{"compound": "ordered TiPtGe₀.₅Si₀.₅", "space_group": "P-4m2", "system": "+0.75% biaxial strain in the (001) plane", "method": "PBEsol", "computed min. direct gap [eV]": 0.866}